Simulation summary

According to OFR2, Hf<sub>Y</sub> (next to 6 S) in Y<sub>3</sub>SeS<sub>2</sub> (space group P-3m1, No. 164) (1 in 12) (remark: doubtful: it includes the strain energy of another functional's geometry) has a substitution energy of 2.10 eV. According to PET-OMat-S (machine-learned potential), Cu<sub>Pt</sub> in Ag<sub>5</sub>Pt<sub>4</sub> (space group I4/mmm, No. 139) (1 in 12) has a substitution energy of -0.21 eV.